Simulation summary

r2SCAN run on KAuS (space group #63) finished: calculated density = 5.38 g cm⁻³, decomposition energy ΔEd (compound minus competing phases) = -20 meV per atom, atomisation energy per atom = 3.29 eV per atom
r2SCAN run on Ba2RhGe (space group P4/nmm) finished: calculated density = 4.91 g cm⁻³, atomisation energy per atom = 3.92 eV per atom, N(EF) = 0.44 per eV per atom
r²SCAN+rVV10 run on CaCo2Si2 (space group #139) finished: calculated density = 4.86 g cm⁻³, decomposition energy ΔEd (compound minus competing phases) = -45 meV per atom, atomisation energy per atom = 4.92 eV per atom, N(EF) = 0.32 per eV per atom
r2SCAN run on ScMo2C3 (space group #71) finished: calculated density = 7.03 g cm⁻³, atomisation energy per atom = 6.61 eV per atom, N(EF) = 0.444 per eV per atom
PBEsol run on post-perovskite CaRhO3 finished: calculated density = 5.81 g cm⁻³, N(EF) = 0.35 per eV per atom
PBEsol run on Na2BaTiS4 (space group #122) finished: calculated density = 3.15 g cm⁻³
r2SCAN run on A15 Mo3Al finished: calculated density = 8.64 g cm⁻³, decomposition energy ΔEd (compound minus competing phases) = -128 meV per atom, atomisation energy per atom = 5.38 eV per atom, N(EF) = 0.43 per eV per atom; vs experimental value: density 8.619 g/cm³ (X-ray)
r²SCAN+rVV10 run on Ag2GeS3 (space group Cmc21) finished: calculated density = 4.85 g cm⁻³, decomposition energy ΔEd (compound minus competing phases) = 7 meV per atom, atomisation energy per atom = 3.55 eV per atom; vs experimental value: density 4.828 g/cm³ (orthorhombic, calculated from lattice parameters, X-ray)